Simulation summary

r²SCAN molecular dynamics predicts that the recoil ejection of AlO from the surface of O/Al(110) at a coverage of 2.2 atoms/nm² (collective kick of the AlO unit (shared ligands in) along the surface normal, outward, 6 Al–Al, 1 Al–O and 2 O–Al bonds to the surface, Al at −1.29 Å relative to the highest atom, 0.90 nm² cell, 0 K, one 8.59 eV trajectory) has an off-normal flight angle at the point of Al escape of 14 °, a kinetic energy of Al parallel to the surface at the moment of escape of 0.02 eV, a kinetic energy in the slab upon escape of the aluminum atom of 2.75 eV and a maximum substrate atom displacement at the moment of Al escape of 0.87 angstrom.